Q: What does PBEsol at r2SCAN's lattice give for an O–Pt defect pair ($\mathrm{O_{i}}$–$\mathrm{Pt_{Si}}$) in diamond cubic Si (Fd$\bar{3}$m, no. 227) (charge -1, Cs symmetry, local vibrational mode: the highest of 2, an asymmetric Si-O-Si stretch)?
A: The harmonic vibrational frequency (64-site supercell, single k-point) is 1068 cm^-1.

Task: estimate the DFT (PBEsol) result for the band of the Si-O stretch of O bonded to two Si (mixed with the O-Si stretch of SiH3 bonded to O; one mode per cell) at the reacting site after the step O-H* + SiH3(NiPr2) → O-SiH3* + HNiPr2 on α-cristobalite SiO$_2$(101) with a single-silanol density of 4.9 nm⁻² (simulation cell of 1.6 nm²) (remark: such values missed their lab check in r2SCAN+rVV10; the product may have lower forms).
Answer: band position (harmonic approximation) 1143 cm^-1